First-principles data

Q: What does r2SCAN on r2SCAN+rVV10 geometries give for a C atom (bonded to 3 H and C; one of 8 alike) of intact adsorbed Hf(OiPr)4 on OH-terminated amorphous SiO2 (4.1 OH nm⁻²) (surface concentration Γ = 0.34 nm⁻²) (remark: one small patch, and a learned potential made the glass; the surface is metastable, as it has a lower form; at best metastable, as a reacted form is lower)?
A: The ground-state partial charge on C from Bader analysis is 0.07 e, the final-state Bader charge of C, including the core-hole charge is -1.10 e, the ΔN_Bader of the adsorbate (core-hole state minus ground state, overestimates charge transfer) is 0.04 and the spread of the C 1s initial-state shifts across like atoms (highest minus lowest) is 0.41 eV.

Q: What does r2SCAN on r2SCAN+rVV10 geometries give for a C atom (bonded to O, and to Hf of the surface) of intact adsorbed CO on bare monoclinic-phase HfO2 (-111) substrate (surface concentration Γ = 0.76 nm⁻²) (remark: less sure, as electrons probably drifted into a level that the hole pulls down)?
A: The final-state Bader charge of C, including the core-hole charge is 0.79 e and the ΔN_Bader of the adsorbate (core-hole state minus ground state, overestimates charge transfer) is 0.62.